DFT results

* AlB4Sb3As2 in R3m, +2.25% uniaxial strain along [11-20]: GGA-PBEsol volume 18 A^3/atom
* Sn3Zn4S3Se4 in R3m: GGA-PBEsol formation energy -0.4 eV atom⁻¹
* HgCu2SiSeTe3 in #9: r²SCAN electronic DOS in a window of about ±0.4 eV centered on the Fermi energy 0.291 states/eV per atom, relative energy vs. the Cm ordering with 67% heteroatomic pairs 95.10 meV atom⁻¹
* K5AuBi2 in R-3m: HSE bulk modulus B 15 GPa